Calculations on electrons in the conduction band of ordered Ba<sub>0.75</sub>Sr<sub>0.25</sub>Si<sub>2</sub>O<sub>2</sub>N<sub>2</sub> (P1) with r2SCAN + spin-orbit coupling yield a Seebeck coefficient at 300 K (doping 1e+18 per cm³) of -522 μV/K, a Seebeck coefficient at 300 K (doping 1e+19 per cm³) of -324 μV/K, a Seebeck coefficient at 300 K (doping 1e+20 per cm³) of -129 μV/K and a Seebeck coefficient at 300 K (doping 1e+21 per cm³) of -15 μV/K.

With HSE06 + spin-orbit coupling, we obtain for p-type conduction in silicon dicarbodiimide (Pn-3m) a Seebeck coefficient at 300 K (doping 1e+18 per cm³) of 717 μV/K, a Seebeck coefficient at 300 K (doping 1e+19 per cm³) of 519 μV/K, a Seebeck coefficient at 300 K (doping 1e+20 per cm³) of 321 μV/K and a Seebeck coefficient at 300 K (doping 1e+21 per cm³) of 126 μV/K.